- Mo2SeS3, 2D form, +0.8% uniaxial strain along a shortest lattice vector: HSE06@PBE computed band gap 2.21 eV
- RuSbS (P21/c): DFT (PBEsol) computed min. direct gap 1.094 eV
- SnCuNi2 (Fm-3m), +2.4% uniaxial strain along [111]: DFT (PBE) computed band gap 0.00 eV
- Si3H (P-3m1), +2% biaxial strain in the (0001) plane: GW (G0W0 from PBEsol) computed min. direct gap 1.711 eV
- HfZrCa2O6 (R3m): SCAN electron effective mass m* 0.47 m₀
- MnCrEu2As4 (Imm2): PET-OMat-S (machine-learned potential) (remark: without LO-TO splitting) highest Γ-point phonon frequency 271 cm⁻¹
- CoW3Si8 (Immm): DFT (PBEsol) formation enthalpy -0.35 eV/atom
- Cd2Ag3Zr3 (Pmm2): DFT-LDA density of states within about 0.2 eV of the Fermi energy 0.653 states/eV per atom
- Sn2CoRu (P6/mmm): DFT (PBEsol) density of states within about 0.4 eV of the Fermi energy 0.908 states/eV per atom, electron spin polarization in an energy window around E_F -16.72 %, maximum site-projected spin moment 0.792 μ_B
- Pt3NiGeSi3 (Pm), at 5 GPa: r2SCAN+SOC density of states within about 0.2 eV of the Fermi energy 0.254 states/eV per atom
- ZnCdS2 (P3m1), -0.5% biaxial strain in the (0001) plane: DFT (PBEsol) directionally averaged hole effective mass (harmonic mean) 0.409 m₀, elastic strain energy 0.516 meV per atom, average in-plane stress (tensile positive) -0.578 GPa
- GaInY2O6 (R3): DFT (PBEsol) volumetric mass density 5.983 g/cm3, nearest-neighbor distance averaged over all atoms 2.077 Å, a 5.494 Å, cell parameter along the c axis 14.60 Å, ⟨d⟩ from the Y site to its 6 NNs 2.262 Å